* CsFeF5 (P4/m): r2SCAN+U atomic volume 17.9 Å^3/atom
* Ag3Mg2 (C2/m): DFT (r2SCAN) enthalpy of formation -0.14 eV per atom
* ZnKAs (P63/mmc), element: K: PBEsol, harmonic PBEsol frequency of the lowest zone-center optical mode (imaginary given as negative) 46 cm⁻¹, PBEsol wavenumber of the highest mode at q = 0 with no LO-TO correction 242 cm⁻¹, minimum phonon wavenumber over wave vectors that double the unit cell (DFT-PBEsol, negative when imaginary) 31 cm⁻¹, PBEsol minimum phonon frequency ω_min (negative if imaginary, otherwise set to 0) 0 cm⁻¹, highest phonon frequency calculated with PBEsol 263 cm⁻¹, PBEsol mean phonon frequency ⟨ω⟩ 132 cm⁻¹
* HfThBr2Cl6 (C2): r2SCAN+rVV10 net magnetic moment μ 0.00 μB/atom